With r2SCAN, we obtain for NpMgLi2Se4 [No. 10] a net magnetization of 0.00 μ_B/atom.

Calculations on PuCaCl6 [No. 148] with r²SCAN+rVV10 yield an energy above the convex hull of 26 meV/atom, a cohesive energy of 4.10 eV per atom, a D_calc of 3.69 g cm⁻³ and a formation energy per atom including spin-orbit coupling of -2.390 eV per atom.